Simulation summary

PBEsol on HSE06 geometries gives a Si vacancy (V_Si) in β-Si3N4 (charge -1, spin 1/2, about C1 symmetry, nucleus: N with 1 N at 1.50 Å and 2 Si at 1.73 to 1.77 Å, part of the defect, 4.01 Å from the atom with the most spin) an isotropic ¹⁴N hyperfine coupling a of -0.09 MHz, an axial ¹⁴N hyperfine coupling b (A∥ = a + 2b) of 0.07 MHz, a quadrupole coupling eQVzz/h of ¹⁴N of 6.61 MHz and a net spin on the atom (in its Voronoi cell) of 0.000 electrons.